| Compound | Symmetry | System | Theory | Remark | Result |
|---|---|---|---|---|---|
| Bi2GeTe4 | R-3m | Ga on Ge's site | the study of a defect in HSE06 (with r2SCAN+rVV10's lattice and size correction) | - | HSE06 donor charge transition level below the conduction band minimum 0.72 eV; acceptor transition level of the defect above the valence band maximum (HSE06) 0.28 eV; deepest defect level from the nearest band edge (HSE06) 0.28 eV |
| monoclinic Ca2FeTaO6 | P2_1/c, No. 14 | - | r2SCAN+U | - | ΔE_f -3.0 eV atom⁻¹ |
| Sr7Bi3O2 | I4/mmm | (101) surface | DFT (r2SCAN) | - | surface energy σ 0.5 J m-2 |
| orthorhombic Sc3OsC4 | Immm, No. 71 | - | r2SCAN+rVV10 | - | G 131 GPa; Young modulus 324 GPa |
| tetragonal Ti5CuSb2(100) | I4/mcm, No. 140 | - | DFT (r2SCAN) | - | E_ads(F) from r2SCAN -2.891 eV |
| Nb2S3 | P21/m | (001) surface, slab: large | DFT (r2SCAN) | - | E_ads(O) from r2SCAN -0.96 eV |
| ZrPd5Si | P4/mmm | (001) surface | DFT (r2SCAN) | - | surface energy σ 1.7 J m-2 |
| scheelite-type bismuth arsenate | - | - | G0W0 with spin-orbit coupling | - | calculated electronic band gap 4.4 eV |
| Bi2(SeO3)2(SeO4) | C2/c | - | HSEsol | - | calculated smallest valence-to-conduction band separation at the same k-point 5.22 eV; calculated band gap with SOC 4.59 eV; theoretical density 6.13 g/cm^3 |
| tetragonal Rb3Mg2Cl7 | I4/mmm, No. 139 | - | r2SCAN+rVV10 | - | cell volume per atom 27 A^3/atom |
| rhombohedral KZn4Sb3O12 | R3, No. 146 | - | DFT (r2SCAN) | - | ε(0) 10 |
| tetragonal Ho5Tl2Ga(001) | I4/mcm, No. 140 | - | DFT (r2SCAN) | - | surface energy σ 1.1 J m-2 |
| orthorhombic Sc7CrHf16N16 | Fmmm, No. 69 | spin polarization neglected | DFT (r2SCAN) | - | cell volume per atom 14 A^3/atom |
| Hf3BN2 | Cmcm | face: (0 1 0) | DFT (r2SCAN) | - | surface energy of the most stable (010) termination 1.44 J m-2; work function of the most stable (010) termination 1.83 eV |
| orthorhombic In3AsO7 | C222_1, No. 20 | - | hybrid DFT (HSE06) | - | calculated smallest valence-to-conduction band separation at the same k-point 2.77 eV; calculated band gap with SOC 2.52 eV |
| ZrFeSb | F-43m | - | DFT (r2SCAN) | - | cell volume per atom 20 A^3/atom |
| ahrensite (iron orthosilicate) | - | (01-12) facet, on: cation | r2SCAN+U | with the H2O split | E_ads(H2O) on a metal or metalloid ion -1.76 eV; adsorption energy difference (CO minus H2O) at a metal or metalloid cation site 1.12 eV |
| FeGeSi30 | P1 | interstitial Cl | r2SCAN, against HSE06's band edges | - | donor ionization energy 0.76 eV; deepest defect level measured from the nearest band edge 0.47 eV |
| monoclinic Gd3BiO3 | C2/m, No. 12 | - | r2SCAN+rVV10 | - | theoretical density 8.92 g/cm^3; energy relative to the most stable decomposition products 5 meV per atom; atomization energy per atom 6.43 eV atom⁻¹ |
| Hf4ZrN5 | R-3m | neutral N vacancy, N-rich | DFT (r2SCAN) | - | E_f 3.5 eV |
| A15 Nb3Pt | Pm-3n | (110) surface | DFT-PBEsol | - | work function Φ 4.1 eV |
| trigonal Ag2Hf(PO4)2 | P-3, No. 147 | start: r²SCAN | GW (G₀W₀@r2SCAN) | - | calculated electronic band gap 5.8 eV |
| orthorhombic Pb15Zr16SnO48 | Imm2, No. 44 | - | hybrid DFT (HSE06) | with spin-orbit coupling | energy relative to the most stable decomposition products 79 meV per atom |
| tetragonal In2GeSe(110) | I-42d, No. 122 | - | r2SCAN+rVV10 | - | surface energy σ 0.6 J m-2 |